Calculations on Na2CuP (space group Cmcm) with r2SCAN's bands and phonons, by Fröhlich's formula yield a Fröhlich coupling α of the more strongly coupled carrier, with r2SCAN's phonons of 0.90.